DFT results

- Zn(N3)2 [P21/c], holes: r2SCAN + SOC absolute Seebeck coefficient S(T = 900 K) at doping level N = 1e+18 cm⁻³ 798 μV/K, absolute Seebeck coefficient S(T = 900 K) at doping level N = 1e+19 cm⁻³ 600 μV/K, absolute Seebeck coefficient S(T = 900 K) at doping level N = 1e+20 cm⁻³ 401 μV/K, absolute Seebeck coefficient S(T = 900 K) at doping level N = 1e+21 cm⁻³ 207 μV/K
- rhombohedral Cs3B12H12I [R-3m, #166]: r2SCAN meta-GGA mean phonon frequency ⟨ω⟩ for Cs atoms 47 cm⁻¹, mean phonon frequency ⟨ω⟩ for B atoms 714 cm⁻¹, mean phonon frequency ⟨ω⟩ for H atoms 1363 cm⁻¹, mean phonon frequency ⟨ω⟩ for I atoms 67 cm⁻¹